Computed values

When the insertion reaction Al(CH3)2Cl + GeH2 → Al(GeH2Cl)(CH3)2 in the gas phase is calculated with ωB97X-D3(BJ) (remark: the bond is only partly broken in the product), the reaction entropy at 298 K and 1 bar is -160.5 J/(mol K) and the zero-point contribution to the reaction enthalpy is 13.7 kJ/mol. We ran ωB97X-D3(BJ) on the gas-phase oxidative addition of SiH2Cl2 to Rh(CH2CHCH2)(CO)2 to form Rh(CH2CHCH2)(SiH2Cl)Cl(CO)2 (remark: the path may end in a higher isomer of the product) and found that its Si-Cl distance (broken bond, in the product) is 4.77 Å and its Si-Cl Mayer bond order (broken bond, in the product) is 0.07. When Os on N's site in Mo2N (I41/amd) is calculated with PBEsol on r²SCAN geometries (remark: not checked against measurements; the host's order may not be its lowest; the perfect host can distort, which makes this less sure), the solution energy (against bulk Os and N2) is 7.43 eV. We ran r²SCAN+rVV10 on a 3-atom Mg nanocluster on the (101) face of α-cristobalite SiO2 carrying 2.4 Me3SiO groups/nm² and 2.4 OH groups/nm² (most stable structure located, not reacted with the substrate) (remark: this method missed its lab check; may include a change of the surface itself; an atom lies within the surface) and found that its energy per atom relative to the bulk metal is 1.40 eV and its binding energy per atom against free atoms (positive if bound) is 0.42 eV. We ran optB88-vdW//rev-vdW-DF2 on the reaction Hf(MeCp)* → Hf(cyclo[C(CH2)CHCHCHCH])* + H* on Si-terminated HfSi(210) (axes b < c < a) (remark: the same calculation in rev-vdW-DF2 missed its lab check; the barrier may be too low, as DFT didn't follow the whole path) and found that its activation barrier from the adsorbed reactant is 0.77 eV. When the band of the antisymmetric Al-O stretch of O bonded to three Al and Mo (the higher in wavenumber of 2 such; one mode per cell) at the reacting site after the step MoF6 → MoF5* + F* on clean α-Al2O3(0001) surface (in-plane cell area of 1.4 nm²) is calculated with DFT (PBEsol) (remark: not checked against measurements; the product may have lower forms; rough, from few k-points), the infrared intensity (per cell, summed over both in-plane directions) is 180 km/mol. We ran DFT (PBEsol) on TiSi2 (P6222) (C40 structure, in tension along [2-1-10], other stresses relaxed) and found that its true tensile stress (at 1% tensile strain) is 3.16 GPa, its true tensile stress (at 2.5% tensile strain) is 7.54 GPa, its true tensile stress (at 5% tensile strain) is 13.8 GPa, its true tensile stress (at 7.5% tensile strain) is 18.8 GPa, its true tensile stress (at 10% tensile strain) is 22.6 GPa and its true tensile stress (at 12.5% tensile strain) is 25.2 GPa. When the etch step (*Ge)2(*SiCl)SiCl + Cl(g) → (*Ge)(*SiCl)SiCl2 + *Ge• (Cl• breaking the Si-Ge back bond, from the Si side; Ge in place of two of the site's Si neighbours) on Cl-terminated Si(100)-(2×1), one Cl per dimer atom (surface area of 1.18 nm² per cell) is calculated with r²SCAN+rVV10 (remark: the saddle covers only part of the step; the saddle may be that of another motion), the zero-point correction to the activation barrier (from the adsorbed state) is 0.00 eV. We ran r²SCAN+rVV10 on the etch step *RuO2 + *F → RuO2F(g) (the Ru is an adatom, and takes F from the terrace) on Ru(10-10) with 9.8 F/nm² on the terrace (surface area of 0.92 nm² per cell) (remark: r2SCAN+rVV10's magnetism here may be an artefact) and found that its zero-point correction to the activation barrier is -0.01 eV. When a Si atom (bonded to 1 F at 1.59 Å, 1 O at 1.64 Å and 2 Si at 2.33 to 2.37 Å; bonded to the added F; 0.8 Å into the Si from the interface) at a regular Si-Si bond with added 2 F (charge 0; 1.1 Å into the amorphous SiO2 from the interface) in a stack of SiO2 on Si(001) is calculated with hybrid DFT (HSE06) (remark: one small model of the interface; atoms move off their sites), the intrinsic-atomic-orbital (IAO) charge of Si (ground state) is 1.12 e. We ran DD-r²SCAN on the complex formed by a beryllium-for-gallium substitution and a zinc-for-gallium substitution in GaN (gallium mononitride) (most favourable atomic arrangement for each defect charge) (remark: not checked against measurements) and found that its relaxation volume (charge -1, Fermi level at the valence band top) is -4.0 Å³, its relaxation volume (charge -1, Fermi level at the conduction band bottom) is -10.0 Å³, its slope of the formation energy with tensile biaxial strain in the (001) plane (charge -1, Fermi level at the valence band top) is 121 meV/%, its slope of the formation energy with tensile strain under uniaxial stress along [100] (charge -1, Fermi level at the valence band top, minimum over orientations) is 21 meV/% and its slope of the formation energy with tensile strain under uniaxial stress along [100] (charge -1, Fermi level at the valence band top, maximum over orientations) is 50 meV/%. We ran HSE06 on r²SCAN geometries on an O atom (bonded to 3 Ga; 2.91 Å from the defect) at an O vacancy (charge +2; the missing O was bonded to 3 Ga; nearest metals Ga at 1.9 Å, Ga at 2.2 Å, Ga at 2.9 Å, Ga at 3.0 Å and Ga at 3.2 Å) in am-Ga2O3 (remark: such values missed their lab check; a learned potential made the glass; includes a lasting rearrangement of the glass) and found that its quadrupole coupling C_Q of ¹⁷O is 6.29 MHz. We ran DFT (r2SCAN) on an In atom (bonded to 5 O; to 6 O without the defect; 3.43 Å from the defect) at an O vacancy with one H 3.2 Å away (charge -1; as H on metal; the missing O was bonded to 4 In; the metals nearest to the vacant site are In at 1.8 Å, In at 1.8 Å, In at 2.4 Å, In at 3.8 Å and In at 3.8 Å) in amorphous InGaO_x (In/Ga = 3/1) (remark: not checked against measurements; a learned potential made the glass; metals trap two of the electrons, and in HSE06 such forms are almost never as stable as charge +1; without the cell's charged background, about 0.2 eV higher per unit of positive charge; with the core hole its sign may differ) and found that its initial-state In 1s binding-energy shift (relative to its element's mean in the defect-free film) is -0.31 eV and its initial-state In 1s binding-energy shift (relative to the same atom without the defect) is -0.71 eV. When the aqueous cleavage of the Ge-Ge bond of Ge(OH)2-Ge on an edge of a ten-atom cage cut from germanium and capped with H, as on a (100) face (a cluster model of germanium) by HF2⁻ (3 added explicit waters, c(etchant) = 1 mol/L, along the associative path) is calculated with ωB97M-V/C-PCM//B3LYP-D4 (remark: this method missed its lab check; the change with temperature is unreliable; ωB97M-V's barriers for Ge and SiGe are far above those from measured etch rates), the log10 of the Eyring rate per bond in s⁻¹ (80 °C, 1 mol/L of etchant) is -5.5. When the reaction Rh(EtCp)(chd)* → Rh(cyclo[CH2CHCHCHCHCH])(EtCp)* + H* on Rh(211) precovered with 7.3 CO per nm² (1.78 nm² cell, chd: 1,3-cyclohexadiene) is calculated with optB88-vdW//rev-vdW-DF2 (remark: the same calculation in rev-vdW-DF2 missed its lab check on clean surfaces' barriers; the barrier may be far too high, as the path may not begin at the reactant's lowest pose; the barrier may be too low, as DFT didn't follow the whole path; it binds differently on the clean surface), the energy of the transition state less that on the clean surface, both relative to the gas is 1.98 eV. We ran DFT (r2SCAN) on Zn2SnO4 (P4122), with 25% of Sn replaced by Ti (3.1 × 10^21 cm^-3) (periodic dopants in charge state q = 0, undoped lattice parameters from r2SCAN, w/o SOC) (remark: not checked against measurements) and found that its shift of the valence band edge on doping (aligned at the host's cores) is 0.006 eV, its spectral weight kept by the valence band edge is 96 %, its share of the valence band edge on Ti is 0.4 %, its shift of the conduction band edge on doping (aligned at the host's cores) is 0.337 eV, its spectral weight kept by the conduction band edge is 90 % and its share of the conduction band edge on Ti is 1.3 %.